[r2SCAN] Ti5Ru (P4/mmm): mass per unit volume = 5.75 g/cm³, signed distance to the hull of all other phases (positive above) = 56 meV per atom, cohesive energy of the solid = 5.19 eV atom⁻¹, D(EF) = 1.03 per eV per atom